DFT results

With r2SCAN, we obtain for amorphous Al52Zr48 oxide (remark: a learned potential made the glass) a zero-frequency dielectric constant of 16.5. Calculations on amorphous (SiO2)0.448(MgO)0.402(B2O3)0.149 with r2SCAN with HSE06's shift (remark: a learned potential made the glass) yield a calculated E_Tauc of 6.45 eV and an index of refraction at 633 nm of 1.551. Calculations on amorphous (Y2O3)0.389(SiO2)0.611 with r2SCAN+rVV10 (remark: a learned potential made the glass) yield a mass per unit volume of 4.103 g cm⁻³, a Young's modulus of 95.8 GPa, an average coordination number of the cations of 5.50, an average nearest-neighbor bond length of 2.100 Å and an E_form of -3.51 eV/atom. Calculations on amorphous Si37Te40Se23 (at.%) with r2SCAN+rVV10 (remark: a learned potential made the glass) yield a mass per unit volume of 3.963 g cm⁻³, a Young's modulus of 18.2 GPa, an average atomic coordination of 2.75, an average nearest-neighbor bond length of 2.443 Å and an E_form of -0.121 eV/atom.